Calculated properties

the study of adsorption in HSE06+D4 (starting from r²SCAN+rVV10's structures) gives the (0 1 0) face of orthorhombic Zn<sub>2</sub>SnSiN<sub>4</sub> in Pmn2<sub>1</sub>, no. 31 (slab: large) an E<sub>ads</sub>(O) from HSE06+D4 of 2.61 eV, an E<sub>ads</sub>(S) from HSE06+D4 of 0.02 eV and a difference in adsorption energies ΔE<sub>ads</sub>(O) − ΔE<sub>ads</sub>(S) from D4-corrected HSE06 of 2.59 eV.

r2SCAN predicts that monoclinic Li<sub>2</sub>Ba<sub>2</sub>SrCaSi<sub>2</sub>N<sub>6</sub> in Cc, no. 9 has an enthalpy of formation of -1.11 eV atom⁻¹.

r2SCAN predicts that FeCo4 in I4/m has a calculated E<sub>g</sub> of 0.00 eV.

r2SCAN predicts that LuCuO2 in R-3m has a volume of 14.6 Å^3/atom.

r2SCAN gives MgAl2SnSb4 in I-4 an enthalpy of formation of -0.23 eV atom⁻¹.

r²SCANh gives monoclinic Ag<sub>3</sub>SBr in Cm, no. 8 (non-spin-polarized) a calculated E<sub>g</sub>^dir of 1.92 eV and a density ρ of 6.50 g/cm³.

r2SCAN gives the dilute limit of Cu doping in trigonal Re<sub>3</sub>B<sub>4</sub> in P-3m1, no. 164 a solution energy of Cu relative to its pure element of 2.34 eV, a Cu dissolution enthalpy under solute-saturated conditions of 2.34 eV, a lattice volume change per dissolved copper atom of -1.7 Å^3 and a solution enthalpy difference (at saturation minus from the element) of 0.00 eV.

r²SCAN+rVV10 gives Cu2InAlTe4 in I-4 an enthalpy of formation of -0.36 eV atom⁻¹.